formula & case & theory & remark & result \\
\hline
c-C5H5(a) → c-[CCHCHCHCH](a) + H(a) on TaSi$_{2}$(10-12) (Si-terminated) & - & rev-vdW-DF2 & this method missed its lab check & activation energy from the adsorbed reactant 0.96 eV \\
the reaction Ru(PhEt)(chd)* → Ru(cyclo[C(CHCH3)CHCHCHCHCH])(chd)* + H* on Ru(0001) precovered with 7.5 NH per nm² & 1.59 nm² cell, PhEt: ethylbenzene, chd: 1,3-cyclohexadiene & rev-vdW-DF2 & - & d(C–H) at the transition state for the bond being cleaved 1.51 Å; abs(ν$_{imag}$) at the TS, rigid slab 927 cm⁻¹; total net Bader charge of the adsorbed species in the TS geometry -0.38 e; ΔE$_{ZPE}$‡ for the forward reaction -0.24 eV \\
Pt(MeCp)Me3 adsorbed on bare θ-TaN(0001), ending in Ta & adsorbed without dissociation, 1.12/nm² & rev-vdW-DF2 & the same calculation in r2SCAN+rVV10 missed its lab check; partly dissociated, with a bond stretched by over 18%; the surface is metastable, as it has a lower form; at best metastable, as a reacted form is lower in r2SCAN+rVV10 & ΔE$_{ads}$ (negative means binding) -2.66 eV \\
CF4 adsorbed on hydroxylated α-Al2O3(0001), with 15.3 bridging OH per nm² & coverage 0.73 per nm², intact & RPBE-D3//r2SCAN+rVV10 & not checked against measurements & ΔE$_{ads}$ (negative means binding) -0.19 eV \\